crystal; symmetry; theory; electronic DOS in a window of about ±0.2 eV centered on the Fermi energy [states/eV per atom]
TcAgF6; R-3; PBEsol; 1.696